DFT results

Calculations on BaGeO$_{3}$ [P$\bar{1}$] (gap: G0W0) with the Bethe-Salpeter equation (on r²SCAN's bands, from G0W0's gap) yield a calculated optical gap (first bright exciton, based on the G₀W₀ band gap) of 5.73 eV.
Calculations on SrSiN$_{2}$ [I$\bar{4}$2d] (gap: G0W0) with the Bethe-Salpeter equation (on r²SCAN's bands, from G0W0's gap) yield a calculated optical gap (first bright exciton, based on the G₀W₀ band gap) of 4.97 eV.